Relaxed structures from a DFT study of Y on Ir's site at the 1/2⟨110⟩ edge dislocation in Ir (Fm-3m)

They can include metastable forms and reference structures, such as a clean host or a free molecule. Learned potentials proposed many of the starting structures, and made any amorphous part.

The defect in the dipole's cell (Ir743Y), relaxed in PBEsol with the first 502 atoms held:
744
Lattice="42.242 0 0 0.0701 26.5451 2.3458 0 0 9.383" pbc="T T T"
Ir 19.674 1.133 0.743
Ir 16.853 1.278 0.72
Ir 14.026 1.4 0.69
Ir 28.224 7.383 0.734
Ir 30.926 7.353 0.733
Ir 33.63 7.372 0.733
Ir 36.332 7.435 0.734
Ir 25.526 7.457 0.736
Ir 39.026 7.532 0.736
Ir 22.84 7.565 0.741
Ir 41.702 7.654 0.747
Ir 30.897 0.72 0.81
Ir 33.708 0.748 0.805
Ir 28.086 0.762 0.802
Ir 36.507 0.834 0.788
Ir 25.286 0.861 0.784
Ir 22.484 0.992 0.763
Ir 39.303 0.955 0.769
Ir 42.103 1.085 0.75
Ir 20.177 7.7 0.76
Ir 2.107 7.796 0.775
Ir 17.555 7.863 0.803
Ir 4.707 7.96 0.83
Ir 7.276 8.044 0.896
Ir 9.841 8.022 0.949
Ir 12.414 8.031 0.931
Ir 14.977 8.009 0.867
Ir 6.8 3.602 1.431
Ir 9.733 3.622 1.377
Ir 12.665 3.618 1.392
Ir 26.747 3.003 1.547
Ir 23.969 3.109 1.533
Ir 37.836 3.08 1.538
Ir 21.181 3.238 1.515
Ir 40.616 3.198 1.523
Ir 1.162 3.329 1.503
Ir 18.383 3.382 1.49
Ir 3.962 3.468 1.474
Ir 15.565 3.534 1.456
Ir 26.924 9.634 1.507
Ir 29.598 9.582 1.502
Ir 32.273 9.576 1.502
Ir 34.949 9.616 1.505
Ir 24.257 9.728 1.515
Ir 37.622 9.698 1.511
Ir 40.283 9.813 1.522
Ir 0.686 9.95 1.541
Ir 21.604 9.854 1.529
Ir 32.251 16.246 1.454
Ir 27.051 16.293 1.478
Ir 29.657 16.252 1.456
Ir 34.857 16.272 1.474
Ir 24.436 16.409 1.514
Ir 37.472 16.372 1.509
Ir 21.813 16.566 1.547
Ir 29.52 2.937 1.554
Ir 32.292 2.931 1.555
Ir 35.063 2.984 1.55
Ir 18.97 10.005 1.554
Ir 13.737 10.248 1.623
Ir 16.351 10.158 1.589
Ir 19.172 16.71 1.567
Ir 8.284 5.759 2.011
Ir 11.192 5.761 1.983
Ir 14.15 5.728 2.069
Ir 30.959 18.503 2.138
Ir 17.116 5.632 2.23
Ir 5.264 5.703 2.182
Ir 25.824 18.547 2.247
Ir 28.391 18.484 2.179
Ir 33.528 18.474 2.174
Ir 36.094 18.517 2.24
Ir 30.916 5.138 2.314
Ir 25.435 5.249 2.306
Ir 28.178 5.171 2.312
Ir 33.652 5.159 2.313
Ir 36.393 5.227 2.308
Ir 39.138 5.327 2.3
Ir 22.684 5.359 2.296
Ir 41.892 5.447 2.288
Ir 19.923 5.49 2.277
Ir 2.424 5.579 2.26
Ir 28.289 11.823 2.272
Ir 30.942 11.795 2.265
Ir 33.597 11.81 2.27
Ir 25.635 11.898 2.285
Ir 36.253 11.873 2.282
Ir 22.99 12.017 2.301
Ir 38.904 11.98 2.296
Ir 20.355 12.164 2.323
Ir 23.235 18.714 2.306
Ir 20.597 18.867 2.339
Ir 21.048 25.434 2.341
Ir 18.241 25.573 2.321
Ir 17.726 12.317 2.352
Ir 29.523 25.076 2.418
Ir 32.396 25.071 2.42
Ir 35.229 25.132 2.395
Ir 26.69 25.154 2.39
Ir 23.864 25.29 2.364
Ir 38.052 25.254 2.368
Ir 29.635 14.025 3.025
Ir 32.262 14.019 3.023
Ir 27.004 14.073 3.048
Ir 34.894 14.053 3.044
Ir 26.686 0.806 3.139
Ir 35.109 0.785 3.143
Ir 23.885 0.924 3.119
Ir 37.904 0.892 3.124
Ir 40.702 1.019 3.105
Ir 21.08 1.062 3.099
Ir 18.266 1.205 3.077
Ir 15.44 1.345 3.052
Ir 26.874 7.415 3.08
Ir 29.575 7.362 3.079
Ir 32.278 7.357 3.079
Ir 34.981 7.399 3.079
Ir 24.181 7.507 3.083
Ir 37.68 7.48 3.08
Ir 21.505 7.63 3.094
Ir 40.367 7.59 3.086
Ir 0.788 7.722 3.104
Ir 18.86 7.777 3.123
Ir 3.413 7.877 3.145
Ir 37.529 14.145 3.074
Ir 24.372 14.179 3.08
Ir 21.742 14.33 3.109
Ir 19.109 14.479 3.132
Ir 19.435 21.139 3.143
Ir 29.49 0.733 3.153
Ir 32.305 0.725 3.155
Ir 16.264 7.949 3.179
Ir 5.994 8.019 3.209
Ir 13.695 8.034 3.247
Ir 36.879 20.834 3.233
Ir 25.017 20.865 3.222
Ir 22.2 21.005 3.166
Ir 8.557 8.041 3.273
Ir 11.129 8.018 3.297
Ir 28.017 20.781 3.396
Ir 33.872 20.767 3.407
Ir 30.95 20.757 3.455
Ir 8.262 3.624 3.741
Ir 11.193 3.619 3.722
Ir 19.783 3.308 3.849
Ir 2.56 3.398 3.836
Ir 5.374 3.54 3.803
Ir 16.979 3.456 3.82
Ir 14.134 3.597 3.773
Ir 28.261 9.602 3.85
Ir 30.936 9.573 3.847
Ir 33.611 9.59 3.849
Ir 30.954 16.247 3.798
Ir 25.744 16.341 3.842
Ir 28.356 16.264 3.81
Ir 33.552 16.252 3.807
Ir 36.164 16.313 3.837
Ir 30.906 2.926 3.9
Ir 28.134 2.964 3.897
Ir 33.677 2.951 3.899
Ir 36.449 3.028 3.89
Ir 25.36 3.052 3.886
Ir 39.225 3.137 3.877
Ir 22.576 3.172 3.871
Ir 42.009 3.262 3.859
Ir 25.59 9.676 3.856
Ir 36.286 9.652 3.853
Ir 22.928 9.787 3.867
Ir 38.954 9.752 3.861
Ir 20.285 9.927 3.886
Ir 41.608 9.879 3.876
Ir 17.659 10.085 3.916
Ir 38.783 16.446 3.872
Ir 23.126 16.487 3.878
Ir 20.495 16.641 3.904
Ir 17.845 16.773 3.92
Ir 20.944 23.258 3.926
Ir 18.154 23.39 3.906
Ir 15.043 10.213 3.953
Ir 35.338 22.936 3.996
Ir 26.57 22.961 3.989
Ir 23.743 23.113 3.952
Ir 38.165 23.075 3.957
Ir 29.488 22.9 4.053
Ir 32.415 22.896 4.056
Ir 9.744 5.763 4.33
Ir 6.777 5.737 4.43
Ir 12.648 5.752 4.35
Ir 15.676 5.691 4.517
Ir 29.673 18.494 4.498
Ir 32.246 18.492 4.493
Ir 24.061 5.301 4.647
Ir 37.765 5.274 4.65
Ir 21.305 5.423 4.634
Ir 40.514 5.385 4.641
Ir 1.031 5.513 4.623
Ir 3.833 5.646 4.58
Ir 18.526 5.561 4.604
Ir 29.616 11.803 4.613
Ir 32.269 11.797 4.612
Ir 34.925 11.836 4.621
Ir 26.962 11.855 4.624
Ir 37.58 11.921 4.634
Ir 24.311 11.953 4.638
Ir 27.109 18.498 4.558
Ir 34.81 18.48 4.551
Ir 24.535 18.626 4.624
Ir 37.382 18.587 4.618
Ir 29.547 5.148 4.66
Ir 32.284 5.142 4.66
Ir 26.807 5.205 4.655
Ir 35.022 5.188 4.657
Ir 40.225 12.045 4.651
Ir 21.671 12.089 4.657
Ir 19.04 12.241 4.683
Ir 16.41 12.382 4.713
Ir 21.922 18.794 4.672
Ir 19.265 18.933 4.693
Ir 25.277 25.217 4.721
Ir 36.641 25.188 4.726
Ir 39.46 25.323 4.703
Ir 22.454 25.363 4.698
Ir 19.644 25.504 4.677
Ir 16.84 25.638 4.656
Ir 28.104 25.104 4.752
Ir 30.959 25.069 4.769
Ir 33.817 25.09 4.755
Ir 19.675 1.132 5.434
Ir 42.103 1.085 5.442
Ir 16.853 1.279 5.411
Ir 14.027 1.4 5.381
Ir 28.224 7.383 5.425
Ir 30.926 7.353 5.424
Ir 33.63 7.372 5.425
Ir 36.332 7.435 5.425
Ir 25.526 7.457 5.427
Ir 39.026 7.532 5.428
Ir 22.84 7.565 5.433
Ir 41.702 7.653 5.439
Ir 28.32 14.043 5.38
Ir 30.949 14.017 5.367
Ir 33.577 14.03 5.377
Ir 25.687 14.118 5.41
Ir 36.212 14.091 5.404
Ir 38.845 14.211 5.434
Ir 23.057 14.252 5.441
Ir 30.897 0.719 5.501
Ir 33.708 0.748 5.496
Ir 28.086 0.762 5.494
Ir 36.507 0.834 5.479
Ir 25.286 0.861 5.475
Ir 22.484 0.992 5.455
Ir 39.303 0.955 5.46
Ir 20.177 7.7 5.451
Ir 2.107 7.796 5.467
Ir 17.555 7.863 5.494
Ir 4.706 7.96 5.521
Ir 20.427 14.406 5.467
Ir 17.789 14.546 5.487
Ir 23.603 20.935 5.532
Ir 38.296 20.897 5.538
Ir 20.814 21.075 5.497
Ir 18.057 21.2 5.483
Ir 7.276 8.044 5.588
Ir 9.841 8.022 5.641
Ir 12.414 8.031 5.622
Ir 14.977 8.009 5.559
Ir 26.485 20.814 5.643
Ir 35.393 20.793 5.664
Ir 29.5 20.763 5.789
Ir 32.4 20.757 5.793
Ir 15.564 3.534 6.148
Ir 6.8 3.602 6.122
Ir 9.733 3.622 6.068
Ir 12.665 3.618 6.084
Ir 32.252 16.246 6.146
Ir 29.657 16.252 6.147
Ir 29.52 2.937 6.245
Ir 32.292 2.931 6.246
Ir 26.747 3.003 6.238
Ir 35.063 2.984 6.241
Ir 23.969 3.109 6.225
Ir 37.836 3.08 6.229
Ir 21.181 3.238 6.207
Ir 40.616 3.198 6.214
Ir 1.162 3.329 6.194
Ir 18.384 3.381 6.181
Ir 3.962 3.468 6.166
Ir 26.924 9.634 6.198
Ir 29.598 9.582 6.194
Ir 32.273 9.576 6.193
Ir 34.949 9.616 6.197
Ir 24.257 9.728 6.206
Ir 37.622 9.698 6.203
Ir 40.283 9.813 6.213
Ir 0.686 9.95 6.232
Ir 21.604 9.854 6.221
Ir 18.97 10.005 6.245
Ir 27.051 16.293 6.17
Ir 34.857 16.272 6.165
Ir 24.436 16.409 6.206
Ir 37.472 16.372 6.201
Ir 21.813 16.566 6.238
Ir 13.737 10.248 6.314
Ir 16.351 10.158 6.28
Ir 19.172 16.71 6.259
Ir 25.15 23.037 6.315
Ir 36.757 23.004 6.319
Ir 22.343 23.187 6.283
Ir 19.548 23.326 6.261
Ir 28.011 22.911 6.367
Ir 30.954 22.9 6.408
Ir 33.889 22.899 6.375
Ir 8.284 5.759 6.702
Ir 11.192 5.761 6.675
Ir 14.15 5.728 6.76
Ir 30.959 18.503 6.829
Ir 17.116 5.632 6.922
Ir 5.264 5.703 6.873
Ir 25.824 18.547 6.938
Ir 28.391 18.484 6.871
Ir 33.528 18.475 6.865
Ir 36.094 18.518 6.931
Ir 30.916 5.138 7.006
Ir 25.435 5.249 6.998
Ir 28.178 5.17 7.004
Ir 33.652 5.159 7.005
Ir 36.393 5.227 7
Ir 39.138 5.327 6.992
Ir 22.684 5.359 6.987
Ir 41.892 5.447 6.98
Ir 19.923 5.49 6.968
Ir 2.424 5.579 6.952
Ir 28.289 11.823 6.963
Ir 30.942 11.795 6.957
Ir 33.597 11.81 6.962
Ir 25.635 11.898 6.976
Ir 36.253 11.873 6.973
Ir 22.99 12.017 6.993
Ir 38.904 11.98 6.988
Ir 20.355 12.164 7.015
Ir 17.726 12.317 7.043
Ir 23.235 18.714 6.997
Ir 20.597 18.867 7.031
Ir 21.048 25.434 7.033
Ir 18.241 25.573 7.013
Ir 29.523 25.076 7.109
Ir 32.396 25.071 7.111
Ir 35.229 25.132 7.087
Ir 26.691 25.154 7.082
Ir 23.864 25.29 7.055
Ir 38.052 25.254 7.06
Ir 15.44 1.345 7.743
Ir 29.635 14.025 7.717
Ir 32.262 14.019 7.715
Ir 27.004 14.073 7.74
Ir 34.894 14.053 7.735
Ir 29.49 0.733 7.845
Ir 32.305 0.726 7.846
Ir 26.686 0.806 7.831
Ir 35.109 0.785 7.834
Ir 23.885 0.924 7.811
Ir 37.904 0.892 7.816
Ir 40.702 1.019 7.797
Ir 21.08 1.062 7.791
Ir 18.266 1.205 7.769
Ir 26.874 7.415 7.772
Ir 29.575 7.362 7.77
Ir 32.278 7.357 7.77
Ir 34.981 7.399 7.771
Ir 24.181 7.507 7.775
Ir 37.68 7.48 7.772
Ir 21.505 7.63 7.786
Ir 40.367 7.59 7.777
Ir 0.788 7.722 7.796
Ir 18.86 7.777 7.815
Ir 3.413 7.877 7.837
Ir 37.529 14.145 7.766
Ir 24.372 14.179 7.771
Ir 21.742 14.33 7.801
Ir 19.109 14.479 7.824
Ir 19.435 21.139 7.835
Ir 16.264 7.949 7.87
Ir 5.994 8.019 7.9
Ir 13.695 8.034 7.938
Ir 36.879 20.834 7.925
Ir 25.017 20.865 7.913
Ir 22.2 21.005 7.857
Ir 8.558 8.041 7.964
Ir 11.129 8.018 7.988
Ir 28.017 20.781 8.088
Ir 30.95 20.757 8.147
Ir 33.872 20.767 8.099
Ir 8.262 3.625 8.433
Ir 11.194 3.619 8.413
Ir 19.783 3.308 8.541
Ir 2.56 3.398 8.527
Ir 5.374 3.54 8.494
Ir 16.979 3.456 8.511
Ir 14.134 3.597 8.465
Ir 28.261 9.602 8.542
Ir 30.935 9.573 8.539
Ir 33.611 9.59 8.54
Ir 25.59 9.676 8.547
Ir 36.286 9.652 8.545
Ir 30.954 16.247 8.49
Ir 25.744 16.341 8.533
Ir 28.356 16.264 8.501
Ir 33.552 16.252 8.499
Ir 36.164 16.312 8.528
Ir 30.906 2.926 8.592
Ir 28.134 2.964 8.589
Ir 33.677 2.951 8.591
Ir 36.449 3.028 8.582
Ir 25.359 3.052 8.578
Ir 39.225 3.137 8.568
Ir 22.576 3.172 8.562
Ir 42.009 3.262 8.551
Ir 22.928 9.787 8.558
Ir 38.954 9.752 8.553
Ir 20.285 9.927 8.577
Ir 41.608 9.879 8.567
Ir 17.659 10.085 8.608
Ir 15.043 10.213 8.644
Ir 38.783 16.446 8.564
Ir 23.126 16.487 8.569
Ir 20.495 16.641 8.596
Ir 17.845 16.773 8.612
Ir 23.743 23.113 8.644
Ir 38.165 23.075 8.649
Ir 20.944 23.258 8.617
Ir 18.154 23.39 8.598
Ir 29.487 22.9 8.744
Ir 32.415 22.896 8.747
Ir 35.338 22.936 8.687
Ir 26.57 22.961 8.68
Ir 9.744 5.764 9.022
Ir 12.648 5.752 9.041
Ir 6.776 5.737 9.122
Ir 15.676 5.691 9.209
Ir 27.109 18.498 9.25
Ir 29.673 18.494 9.189
Ir 32.246 18.492 9.185
Ir 34.81 18.48 9.243
Ir 26.807 5.205 9.347
Ir 35.022 5.188 9.348
Ir 24.061 5.301 9.339
Ir 37.765 5.274 9.342
Ir 21.305 5.423 9.326
Ir 40.515 5.385 9.332
Ir 1.031 5.513 9.315
Ir 3.833 5.646 9.271
Ir 18.526 5.561 9.295
Ir 29.616 11.803 9.304
Ir 32.269 11.797 9.303
Ir 34.925 11.836 9.313
Ir 26.962 11.855 9.315
Ir 37.58 11.921 9.326
Ir 24.311 11.953 9.33
Ir 40.225 12.045 9.342
Ir 21.671 12.089 9.349
Ir 24.535 18.626 9.316
Ir 37.382 18.586 9.31
Ir 16.84 25.638 9.348
Ir 29.547 5.148 9.351
Ir 32.284 5.142 9.352
Ir 19.04 12.241 9.374
Ir 16.41 12.382 9.404
Ir 21.922 18.794 9.363
Ir 19.265 18.933 9.385
Ir 28.104 25.105 9.444
Ir 33.817 25.09 9.447
Ir 25.277 25.217 9.413
Ir 36.641 25.188 9.417
Ir 39.46 25.323 9.395
Ir 22.454 25.363 9.389
Ir 19.644 25.504 9.369
Ir 30.959 25.069 9.461
Ir 28.32 14.043 10.071
Ir 30.949 14.017 10.059
Ir 33.577 14.03 10.068
Ir 25.687 14.118 10.101
Ir 36.212 14.091 10.096
Ir 38.845 14.211 10.126
Ir 23.057 14.252 10.132
Ir 20.427 14.406 10.159
Ir 17.789 14.546 10.179
Ir 23.603 20.935 10.224
Ir 38.296 20.897 10.23
Ir 20.814 21.075 10.189
Ir 18.057 21.2 10.175
Ir 26.485 20.814 10.335
Ir 35.392 20.793 10.356
Ir 29.5 20.763 10.481
Ir 32.401 20.757 10.484
Ir 25.15 23.037 11.006
Ir 36.757 23.004 11.011
Ir 22.343 23.187 10.975
Ir 19.548 23.326 10.952
Ir 28.011 22.911 11.059
Ir 30.954 22.9 11.099
Ir 33.889 22.899 11.067
Ir 2.664 1.224 0.731
Ir 5.488 1.355 0.706
Ir 8.315 1.442 0.677
Ir 11.185 1.453 0.668
Ir 40.092 16.52 1.542
Ir 3.312 10.097 1.57
Ir 5.931 10.22 1.607
Ir 8.541 10.267 1.634
Ir 11.138 10.268 1.639
Ir 0.485 16.659 1.562
Ir 3.14 16.781 1.578
Ir 5.791 16.83 1.573
Ir 16.517 16.826 1.579
Ir 8.519 16.884 1.576
Ir 11.177 16.94 1.59
Ir 13.851 16.904 1.584
Ir 41.543 12.114 2.315
Ir 1.934 12.258 2.34
Ir 38.678 18.671 2.3
Ir 41.308 18.821 2.337
Ir 40.862 25.391 2.347
Ir 1.421 25.524 2.327
Ir 4.218 25.656 2.307
Ir 15.443 25.697 2.3
Ir 7.017 25.752 2.288
Ir 12.642 25.781 2.283
Ir 4.568 12.387 2.371
Ir 15.095 12.432 2.384
Ir 7.204 12.474 2.4
Ir 9.836 12.493 2.418
Ir 12.464 12.488 2.41
Ir 1.7 18.948 2.352
Ir 17.927 18.993 2.352
Ir 4.366 19.052 2.356
Y 7.13 19.143 2.361
Ir 15.238 19.091 2.356
Ir 9.896 19.169 2.358
Ir 12.575 19.151 2.358
Ir 6.9 1.407 3.036
Ir 12.611 1.438 3.023
Ir 9.746 1.454 3.015
Ir 1.262 1.153 3.087
Ir 4.073 1.292 3.065
Ir 40.16 14.283 3.102
Ir 0.551 14.428 3.125
Ir 3.194 14.559 3.144
Ir 16.467 14.603 3.149
Ir 0.217 21.097 3.148
Ir 2.969 21.215 3.133
Ir 13.947 21.343 3.127
Ir 16.687 21.254 3.132
Ir 5.683 21.361 3.144
Ir 8.503 21.426 3.138
Ir 11.211 21.385 3.12
Ir 5.846 14.652 3.161
Ir 8.507 14.707 3.171
Ir 11.16 14.721 3.172
Ir 13.815 14.686 3.163
Ir 39.695 20.964 3.17
Ir 2.001 10.023 3.9
Ir 4.622 10.167 3.935
Ir 41.409 16.593 3.9
Ir 1.814 16.727 3.916
Ir 4.488 16.845 3.922
Ir 12.511 16.932 3.932
Ir 15.183 16.871 3.929
Ir 9.825 16.952 3.929
Ir 40.959 23.215 3.931
Ir 1.498 23.346 3.912
Ir 4.255 23.49 3.907
Ir 15.378 23.503 3.893
Ir 7.058 23.558 3.884
Ir 9.859 23.628 3.89
Ir 12.611 23.58 3.884
Ir 7.238 10.254 3.968
Ir 9.841 10.271 3.985
Ir 12.436 10.263 3.98
Ir 7.154 16.865 3.966
Ir 5.618 25.713 4.643
Ir 14.045 25.748 4.638
Ir 8.418 25.791 4.628
Ir 11.235 25.802 4.627
Ir 0.619 12.186 4.672
Ir 3.251 12.33 4.699
Ir 5.885 12.435 4.731
Ir 13.778 12.467 4.744
Ir 39.985 18.75 4.668
Ir 0.39 18.889 4.696
Ir 3.072 19.006 4.705
Ir 16.587 19.046 4.701
Ir 13.897 19.127 4.706
Ir 11.193 19.165 4.708
Ir 42.261 25.46 4.684
Ir 2.819 25.59 4.664
Ir 8.522 12.487 4.757
Ir 11.149 12.499 4.761
Ir 5.746 19.095 4.75
Ir 8.513 19.155 4.752
Ir 2.667 1.222 5.422
Ir 5.488 1.357 5.396
Ir 8.315 1.443 5.366
Ir 11.182 1.451 5.36
Ir 41.477 14.357 5.46
Ir 1.871 14.495 5.48
Ir 4.52 14.615 5.497
Ir 7.176 14.661 5.532
Ir 9.833 14.723 5.518
Ir 12.488 14.709 5.513
Ir 15.141 14.651 5.502
Ir 41.084 21.031 5.501
Ir 1.599 21.156 5.484
Ir 4.343 21.27 5.476
Ir 7.095 21.337 5.457
Ir 15.315 21.302 5.474
Ir 9.841 21.389 5.467
Ir 12.574 21.368 5.468
Ir 40.093 16.52 6.233
Ir 5.67 23.512 6.228
Ir 13.992 23.545 6.233
Ir 16.765 23.45 6.244
Ir 8.448 23.583 6.22
Ir 11.224 23.597 6.232
Ir 3.313 10.098 6.262
Ir 5.931 10.219 6.3
Ir 8.541 10.266 6.326
Ir 11.137 10.27 6.33
Ir 0.488 16.662 6.255
Ir 3.143 16.782 6.266
Ir 16.516 16.827 6.271
Ir 5.816 16.876 6.283
Ir 8.496 16.932 6.287
Ir 11.175 16.94 6.278
Ir 13.848 16.907 6.276
Ir 39.563 23.146 6.288
Ir 0.111 23.281 6.266
Ir 2.888 23.407 6.253
Ir 41.543 12.114 7.006
Ir 1.935 12.258 7.03
Ir 38.676 18.672 6.992
Ir 41.305 18.822 7.028
Ir 1.722 18.949 7.044
Ir 17.929 18.993 7.044
Ir 4.386 19.054 7.048
Ir 7.128 19.132 7.049
Ir 15.242 19.091 7.048
Ir 12.551 19.151 7.049
Ir 40.861 25.39 7.039
Ir 1.419 25.525 7.021
Ir 4.218 25.652 7
Ir 15.443 25.697 6.993
Ir 7.017 25.752 6.981
Ir 9.827 25.803 6.972
Ir 12.643 25.782 6.977
Ir 4.567 12.391 7.06
Ir 15.095 12.432 7.074
Ir 7.204 12.473 7.091
Ir 9.836 12.499 7.107
Ir 12.464 12.487 7.101
Ir 9.875 19.167 7.05
Ir 6.901 1.408 7.727
Ir 12.613 1.438 7.713
Ir 9.743 1.454 7.705
Ir 1.262 1.154 7.777
Ir 4.076 1.292 7.755
Ir 40.16 14.283 7.793
Ir 0.551 14.427 7.816
Ir 3.191 14.558 7.832
Ir 16.467 14.604 7.84
Ir 0.221 21.095 7.838
Ir 2.971 21.216 7.83
Ir 5.72 21.311 7.812
Ir 13.943 21.34 7.817
Ir 16.685 21.254 7.824
Ir 8.467 21.373 7.807
Ir 11.208 21.385 7.817
Ir 5.846 14.657 7.856
Ir 8.507 14.712 7.866
Ir 11.163 14.72 7.86
Ir 13.815 14.686 7.854
Ir 39.698 20.964 7.861
Ir 2.001 10.024 8.592
Ir 4.621 10.166 8.625
Ir 41.409 16.593 8.591
Ir 1.814 16.727 8.61
Ir 4.476 16.83 8.621
Ir 7.156 16.922 8.636
Ir 9.838 16.939 8.628
Ir 12.511 16.931 8.626
Ir 15.183 16.871 8.62
Ir 40.961 23.214 8.622
Ir 1.502 23.344 8.603
Ir 4.284 23.461 8.586
Ir 15.376 23.502 8.583
Ir 7.059 23.582 8.551
Ir 9.833 23.596 8.571
Ir 12.606 23.578 8.576
Ir 7.238 10.254 8.657
Ir 9.841 10.269 8.675
Ir 12.435 10.264 8.67
Ir 5.747 19.096 9.348
Ir 8.51 19.156 9.348
Ir 5.615 25.712 9.335
Ir 14.043 25.746 9.329
Ir 8.422 25.79 9.319
Ir 11.234 25.8 9.318
Ir 0.618 12.184 9.363
Ir 3.251 12.33 9.391
Ir 5.887 12.432 9.422
Ir 8.52 12.483 9.448
Ir 13.779 12.465 9.435
Ir 39.985 18.75 9.359
Ir 0.39 18.888 9.38
Ir 3.072 19.006 9.389
Ir 16.587 19.046 9.392
Ir 13.897 19.126 9.391
Ir 11.193 19.165 9.391
Ir 42.263 25.458 9.375
Ir 2.821 25.589 9.356
Ir 11.15 12.498 9.453
Ir 7.096 21.398 10.123
Ir 41.475 14.355 10.151
Ir 1.866 14.493 10.171
Ir 4.504 14.581 10.181
Ir 15.142 14.649 10.193
Ir 7.177 14.684 10.201
Ir 9.848 14.69 10.202
Ir 12.492 14.708 10.205
Ir 41.085 21.031 10.192
Ir 1.597 21.155 10.179
Ir 4.361 21.258 10.172
Ir 15.314 21.302 10.165
Ir 9.825 21.376 10.164
Ir 12.575 21.366 10.163
Ir 2.894 23.405 10.939
Ir 5.669 23.518 10.924
Ir 13.992 23.545 10.924
Ir 16.766 23.45 10.936
Ir 8.448 23.588 10.916
Ir 11.219 23.595 10.918
Ir 39.563 23.146 10.98
Ir 0.111 23.281 10.958
Ir 9.827 25.808 11.662
